Simulation summary

According to B3LYP-D4/C-PCM, the second transition state in the aqueous cleavage of the Ti-N bond of Ti(OH)3-NH2 (a cluster model of the oxidised surface of a nitride of Ti) by HO2⁻ (keeping its O-O bond) (3 further explicit waters, etchant at 1 mol/L, a path on which the metal first binds the new group; at this point: Ti-N breaks) has an absolute value of the imaginary frequency of 109 cm⁻¹.